DFT results

We ran GGA-PBEsol on K2PbO3 (space group Cmcm, no. 63) and found that its formation enthalpy is -1.25 eV/atom.
We ran PW91 on α-cristobalite-like CO2 (space group P41212, no. 92) and found that its formation enthalpy is -0.85 eV/atom.
We ran GGA-PBE on NbSiCSn (space group Cm, no. 8) (remark: doubtful: it includes the strain energy of another functional's geometry) and found that its formation enthalpy is 0.49 eV/atom.
We ran PBE+D3(BJ) on CuAuBr2 (space group P3m1, no. 156) and found that its formation enthalpy is -0.15 eV/atom.